Calculated properties

With DFT (r2SCAN), we obtain for Sn on Hf's site next to Ta on Hf's site in monoclinic HfO2 (space group P21/c) (charge +1) a Bader partial charge q on one oxygen atom lying 1.1 Å from the defect center of -1.26 e, a Bader partial charge q on one oxygen atom lying 1.5 Å from the defect center of -1.30 e, a Bader partial charge q on one oxygen atom lying 2.5 Å from the defect center of -1.25 e, a Bader partial charge q on one oxygen atom lying 2.6 Å from the defect center of -1.33 e, an O Bader charge averaged over 2 atoms located 2.8 Å from the center of the defect of -1.34 e and a Bader partial charge q on one oxygen atom lying 3.0 Å from the defect center of -1.26 e.